Calculated properties

[GGA-PBE] (110)-oriented TiCrN₂ surface (P4/mmm, tetragonal), film thickness 4.2 Å: surface energy = 1.16 J/m2
[r²SCAN] (112̄0)-oriented ordered AlP₀.₅As₀.₂₅Sb₀.₂₅ surface (R3m, rhombohedral), film thickness 8.1 Å: mean distance to the nearest neighbour = 2.389 Å, distance between the film's outermost nuclei = 7.284 Å, shortest distance between two atoms = 2.318 Å
[r2SCAN+rVV10] ordered Sn₀.₆₂₅Si₀.₃₇₅ (P4̄3m, cubic) (remark: doubtful: it includes the strain energy of another functional's geometry): energy of mixing from Si and Sn in the Fd-3m structure = 140.1 meV/atom
[GGA-PBEsol] W₂MoSi₆ (C222, orthorhombic), neutral Mo antisite on the W site, 36-site supercell, all Δμ = 0 relative to the elemental phases: defect formation energy = -0.59 eV
[GGA-PBEsol] CoNiB₂ (C2/m, monoclinic): density of states within about 0.4 eV of the Fermi level = 0.446 states/eV per atom
[GGA-PBE] In₃PAsSb (P3m1, trigonal): energy of formation = -0.16 eV/atom
[GGA-PBEsol] (001)-oriented Hf₃C₂N surface (Immm, orthorhombic), film thickness 19.4 Å: work function = 3.79 eV
[GGA-PBE] Pb₆S₅Se (P2/m, monoclinic): shortest distance between two atoms = 2.992 Å
[PET-MAD-S 1.6 (machine-learned potential)] ordered W₀.₅Mo₀.₅N (Pnnm, orthorhombic): bulk modulus = 327 GPa
[GGA-PBEsol] HfSnS₄ (P2₁, monoclinic): volume = 21.2 Å³/atom
[GGA-PBEsol] rock-salt strontium selenide (Fm3̄m, cubic): longitudinal speed of sound in a polycrystal = 4.268 km/s, transverse speed of sound in a polycrystal = 2.511 km/s, elastic Debye temperature = 267.1 K
[GGA-PBE] (101̄0)-oriented wurtzite aluminum arsenide surface (P6₃mc, hexagonal), film thickness 10.4 Å: surface energy = 0.62 J/m2